compound, space group, case, experiment, method, remark, result
LaRu2P2, I4/mmm, geometry optimized at the r²SCAN level, -, LAK, -, "product ρλ of resistivity and mean free path (constant mean free path, along a) 18.0 ×10⁻¹⁶ Ω m²; product ρλ of resistivity and mean free path (constant mean free path, along c) 9.53 ×10⁻¹⁶ Ω m²; product ρλ of resistivity and mean free path (constant mean free path, from the conductivity's mean over directions) 13.9 ×10⁻¹⁶ Ω m²"
Hf0.5Zr0.5O2:Fe (6.25 cat%) in the monoclinic P21/c phase with compensating V_O on 1.56% of sites, -, "0 GPa, Hf15Zr15Fe2O63 quasirandom supercell, single configuration", -, HSE06 hybrid DFT, not checked against measurements, mean optical permittivity 4.42
HfO2:Sc (6.25 cat%) in the monoclinic P21/c phase with compensating V_O on 1.56% of sites, -, "in-plane lattice fixed to the polar phase's (001) plane at -2% biaxial strain, most stable orientation of this phase, one Hf30Sc2O63 special quasirandom structure", -, r²SCAN+rVV10, not checked against measurements, "mean static permittivity (at fixed strain) 16.3; static permittivity normal to the film (at fixed strain, with its long axis along the film's normal and its twofold axis in the film's plane) 14.4; mean optical permittivity 4.58; lowest principal static permittivity (at fixed strain) 14.0; middle principal static permittivity (at fixed strain) 17.1; highest principal static permittivity (at fixed strain) 17.9"
Pmn21-HfO2 (polar orthorhombic) as a freestanding (011) slab 5 cation layers thick, -, "indexed on a 3.4 × 5.1 × 3.8 Å cell, with 1 × (OH⁻ added on the positive face and H⁺ added on the negative face) per 43 Å² cell, faces named by its polarization as cut", -, r²SCAN+rVV10, "not checked against measurements; the film left that phase as it relaxed, and what it became depends on the search", effective coordination number in cation layer 1 (counted from the polarization's positive face) 5.9; effective coordination number in cation layer 2 (counted from the polarization's positive face) 6.9; effective coordination number in cation layer 3 (counted from the polarization's positive face) 6.7; effective coordination number in cation layer 4 (counted from the polarization's positive face) 6.8; effective coordination number in cation layer 5 (counted from the polarization's positive face) 6.3
amorphous In-Ga-Zn-O (In:Ga:Zn = 2:1:1), -, "Ga atom (bonded to 5 O; to 4 O without the defect; 2.38 Å from the defect) at interstitial H (charge -1; as a hydroxyl; nearest metals Ga at 2.4 Å, In at 2.7 Å, In at 2.9 Å, Zn at 2.9 Å and In at 3.1 Å)", -, r2SCAN meta-GGA, "such values missed their lab check; a learned potential made the glass; the structure isn't a minimum in HSE06; it may ionize in a larger cell; metals trap two of the electrons, and in HSE06 such forms are almost never as stable as charge +1; includes a lasting rearrangement of the glass", quadrupole coupling C_Q of ⁷¹Ga -16.6 MHz; field-gradient asymmetry η 0.63
gas-phase ion-pair formation e⁻ + SiMe3F → SiMe3⁺ + F⁻ + e⁻, -, -, -, r²SCAN-D4//ωB97X-D3(BJ), not checked against measurements, thermochemical threshold energy at 0 K 9.72 eV
amorphous InGaZnO4, -, "O atom (bonded to 2 In, 1 Ga and 1 Zn at 1.90 to 2.30 Å), defect-free, melt-quenched sample 3", -, r²SCAN with semicore states, such values missed their lab check; a learned potential made the glass, quadrupole coupling C_Q of ¹⁷O 1.92 MHz
amorphous SiO2 with 4.1 OH per nm², -, "reaction O-H* + Mo(C6H6)2 → O-Mo(C6H6)(C6H6·H)*, 1.45 nm² cell", -, r²SCAN+rVV10, not checked against measurements; a structure isn't fully relaxed; one patch of a glass that a learned potential made; the slab has a lower form, "reaction energy (from the separated reactants to the adsorbed products, with the surface annealed) -1.01 eV"
aqueous V–O cleavage intermediate of VO(OH)2-OVO(OH)2 (cluster model for V2O5) with HF as the attacking reagent, -, "3 further explicit waters, etchant at 1 mol/L, a path on which the metal first binds the new group; at this point: with the bond whole and a new group other than water on the metal", -, B3LYP-D4/C-PCM, -, V-O distance (bond to the leaving group) 1.818 Å; V-F distance (new bond) 1.791 Å; angle between the new bond and the bond to the leaving group 110 degrees
α-Al2O3(0001) (initially bare) after replacement of 5.1 O/nm² with 2 Cl per O, -, lateral cell area of 1.37 nm², -, r²SCAN+rVV10, "a rebuilt layer, which a real surface needn't reach", highest occupied level of the slab (relative to vacuum) -8.11 eV; lowest unoccupied level of the slab (relative to vacuum) -4.46 eV
Au, Fm-3m, point defect N_i, -, r²SCAN + defect scattering theory, -, residual resistivity in the dilute limit 9.71 μΩ cm per at.%
vacuum-separated ZrO2 (100) slab containing 8 cation planes and constructed from the tetragonal structure (space group P42/nmc), -, "indexed in a 3.6 × 3.6 × 5.2 Å basis, double-sided H2O adsorption, 3 per side per 37 Å² cell", -, one-shot HSE06 on r²SCAN+rVV10 orbitals and geometries, not checked against measurements; some molecules are loosely bound and turn easily; sensitive to the arrangement of H; the k-mesh can miss a band edge, ionisation energy (mean of both faces) 7.26 eV; electron affinity (mean of both faces) 1.48 eV; calculated band gap (counting any surface states) 5.8 eV
TaN, P-62m, "oxygen trapped by the tantalum vacancy, minimum-energy V_Ta site, O neighbors: 3 Ta + 6 N, incl. E_f(V_Ta), μ_O from H2O consumed and H2 formed, μ_Ta from elemental Ta", -, r2SCAN meta-GGA, not checked against measurements, solution energy (without zero-point energy) 3.04 eV; solution energy (with zero-point energy) 2.85 eV
aqueous silicon–silicon bond oxidation in the SiF3–SiH3 cluster model of Si with peracetic acid as the oxidizer, -, "1 M etchant, +3 explicit H2O, multi-step oxidation", -, LC-ωPBE-D3(BJ)/SMD//B3LYP-D4, this method missed its lab check; the change with temperature is unreliable, "log10 of the Eyring rate per bond in s⁻¹ (80 °C, 1 mol/L of etchant) 0.7"
gaseous TeCl(SMe), -, name: chloro(methanethiolato)tellurium, -, ωB97M-V//ωB97X-D3(BJ), not checked against measurements; spin-contaminated, anion vertical detachment energy 3.30 eV
surface reaction BHN(C(CH3)(NCH(CH3)2))(CH(CH3)2)(ads) → BN(C(CH3)(NCH(CH3)2))(CH(CH3)2)(ads) + H(ads) on Cu(111), -, -, -, RPBE//rev-vdW-DF2, not checked against measurements, reaction energy (each species adsorbed separately) -0.07 eV
"SiHCH2CHCH2 adsorbate on IrSi(011) with Si termination, indexed with axes b < a < c", -, -, -, optB88-vdW//rev-vdW-DF2, the same calculation in rev-vdW-DF2 missed its lab check, "formation energy (against CH4(g), SiH4(g) and H2(g)) 1.02 eV"
TiSi2, Fddd, "(111) facet, outer planes as cut: Ti/Si/Si/Si at depths of 0.0/0.3/1.3/1.5 Å, axes: 4.8 × 8.3 × 8.5 Å", TiSi2 (Fddd): work function = 4 eV (approximate mid-value of reported values), optB88-vdW//rev-vdW-DF2, not checked against measurements, work function 3.6 eV
clean (001) surface of monoclinic WO3, -, "ordered monolayer of the carboxylic acid C3H6O2 (R-COOH → RCOO* + H*, R = ethyl, H* on a surface anion)", -, r²SCAN+rVV10 on rev-vdW-DF2 geometries, "this kind of calculation missed its lab check; at one density or more, protons moved, so the layer isn't quite the equation's product", packing density with the lowest energy per molecule (out of 1.84 and 3.69) 3.69 molecules/nm²
peroxide-type STH defect (q = +2) in a-InGaZnO (In/Ga/Zn = 1/1/4), -, "on atoms within a few Å of an O site at the top of the valence band, originally bonded to Zn at 1.90 Å, Zn at 2.00 Å, Zn at 2.04 Å, Zn at 2.05 Å, Fermi level at the conduction band minimum, against the perfect film", -, HSE06 (relaxed in HSE06), "a learned potential made the glass; not checked against measurements, and a related check on crystals missed; one site in one model; includes a lasting rearrangement of the glass", formation energy (charge +2) 3.27 eV
aqueous CH3N4⁺, -, "singlet, protonated at ring N ×2; ligand, in any protonation state: tetrazolate", -, ωB97M-V/SMD//B3LYP-D4 with no outer waters, -, HOMO energy -12.755 eV; LUMO energy (may be a diffuse state) 0.786 eV; continuum solvation energy -314.4 kJ/mol; dipole moment (about the center of mass) 7.16 D
SrTiO3 in its perovskite form, -, "(111) film coherently strained to SrNbO3, space group Cc", -, r²SCAN+rVV10, not checked against measurements, strain energy relative to the stress-free cell 114.5 meV per formula unit; mean in-plane stress (positive if tensile) 9.2 GPa; imposed biaxial strain (positive if tensile) 3.13 %
"trifluoroacetylacetone (enol) adsorbed on Ru(0001), with a full layer of H in fcc hollows", -, "coverage 0.99 per nm², intact", -, vdW-DF2, not checked against measurements, adsorption energy (negative if bound) -0.55 eV
[Co(C3H4N2)2(H2O)4]²⁺ dissolved in water, -, "octahedral, quartet, ligand bound by 2 ring N, protonated at ring N ×2; ligand, in any protonation state: imidazole", -, ωB97M-V/SMD//B3LYP-D4 with no outer waters, -, HOMO energy -9.269 eV; LUMO energy (may be a diffuse state) 0.493 eV; continuum solvation energy -753.0 kJ/mol; dipole moment (about the center of mass) 8.17 D
Si3Ge (P-4m2) doped with indium to 7.5×10²⁰ cm⁻³ (6.25% of the germanium sites), -, "neutral dopants arranged periodically in an ordered alloy, fixed undoped r2SCAN cell, without spin-orbit interaction", -, LAK on r²SCAN geometries, not checked against measurements, Fermi level below the valence band edge (undoped host with as many holes in rigid bands) 0.279 eV; density of states at the Fermi level (undoped host with as many holes in rigid bands) 4.5e+21 per eV per cm³
adsorbate-free W(110), -, "reaction OMe* + H* → MeOH (ligand's removal by adsorbed hydrogen; following MeOH → OMe* + H*), 1.13 nm² slab cell", -, transition-state theory on r²SCAN+rVV10, not checked against measurements; the products lie above the transition state, log10 of the rate constant of crossing the barrier in s⁻¹ (100 °C) -12.5; log10 of the rate constant of crossing the barrier in s⁻¹ (200 °C) -7.0; log10 of the rate constant of crossing the barrier in s⁻¹ (300 °C) -3.4; log10 of the rate constant of crossing the barrier in s⁻¹ (400 °C) -0.9
Ni2Al3, P-3m1, "exchange of a host Al atom with a neighboring Al vacancy, Al(1a) → Al(2d) jump, d = 2.88 Å, fractional displacement (0.33, 0.67, -0.35)", -, r²SCAN + a wind-force scattering model, this method missed its lab check; its sign is often wrong in transition metals, "electron-wind coefficient K, the wind's effective charge times the resistivity (negative if pushed along the electron flow) (current along the jump) -92 μΩ cm; electron-wind coefficient K, the wind's effective charge times the resistivity (negative if pushed along the electron flow) (current along c) -72 μΩ cm; electron-wind coefficient K, the wind's effective charge times the resistivity (negative if pushed along the electron flow) (current across c) -102 μΩ cm"
"Sn substituting for In, with H added, near the a-HfO2/a-In2O3 interface", -, "within non-crystalline In2O3, 0.3 Å from interface no. 1", -, r2SCAN meta-GGA, one site in one model; one charge is only metastable; its depth differs with its charge; the same calculation in HSE06 missed its lab check, transition level above valence band of amorphous In2O3 (+2/+1) 2.77 eV; transition level above valence band of amorphous In2O3 (+2/0) 2.15 eV
C on Se's site in free-standing monolayer 1T-HfSe2, -, -, -, r²SCAN+rVV10 + spin-orbit coupling, depends on the cell's size; a carrier spreads over the cell; such values missed their lab check, transition level above valence band (+1/0) -0.83 eV; transition level below conduction band (+1/0) 1.61 eV; transition level relative to the vacuum level (+1/0) -6.54 eV; transition level above valence band (0/-2) 0.33 eV; transition level below conduction band (0/-2) 0.45 eV; transition level relative to the vacuum level (0/-2) -5.39 eV
amorphous Si3N4 with 4.3 NH2 and 4.3 NH per nm², -, "reaction N-H* + BuCCH → N-(BuCCH·H)* (BuCCH = 1-hexyne), 1.16 nm² cell, gas at 10 Pa", -, transition-state theory on HSE06-D3(BJ)//r²SCAN+rVV10, r2SCAN+rVV10 missed its lab check on sticking probabilities; its edge-sharing tetrahedra may be unusually reactive; one patch of a glass that a learned potential made; the slab has a lower form; with estimated vibrations, "log10 of the net rate per site in s⁻¹, ignoring competing reactions (150 °C) -13.8; log10 of the net rate per site in s⁻¹, ignoring competing reactions (250 °C) -11.4; log10 of the net rate per site in s⁻¹, ignoring competing reactions (350 °C) -9.8; log10 of the net rate per site in s⁻¹, ignoring competing reactions (450 °C) -8.7"
oxidative attack of H2O2 on the Si–Si bond of Si(OH)3–SiH3 (a cluster representing silicon) in water, -, "1 M etchant, +2 explicit H2O, multi-step oxidation", -, PBE0-D3(BJ)/SMD//B3LYP-D4, this method missed its lab check, "Gibbs energy barrier at 25 °C (largest rise from the reactants or any minimum reached first) 78.2 kJ/mol; log10 of the Eyring rate per bond in s⁻¹ (25 °C, 1 mol/L of etchant) -0.9"
gas-phase reaction Rh(MeCp)(chd) → Rh(chd) + MeCp, -, "chd: 1,3-cyclohexadiene", -, CCSD(T)//PBE0-D3(BJ), not checked against measurements; a structure keeps a stray imaginary mode, bond dissociation enthalpy at 298 K 471.4 kJ/mol